Calculated properties

We ran rev-vdW-DF2//r2SCAN+rVV10 on the reaction Ru(PhEt)(Et-chd) → Ru(Et-chd)* + PhEt* (Ru(PhEt)(Et-chd) = (1-ethyl-1,4-cyclohexadiene)(ethylbenzene)ruthenium) at a full inhibitor layer of acetylacetone (enol) (bound by Hacac → C5H7O2* + ½ H2; 2.7 per nm²), less one molecule per cell, on clean (111) facet of Cu (1.48 nm² surface unit cell) (remark: not checked against measurements; from a constrained structure, not a true saddle; the inhibitors move aside, over an unknown barrier) and found that its transition-state energy (relative to the separated reactants) is -0.55 eV, its activation barrier (from the adsorbed state) is 0.42 eV and its shift of the transition-state energy by the inhibitor (inhibited less uninhibited surface, each at its best site) is -0.52 eV.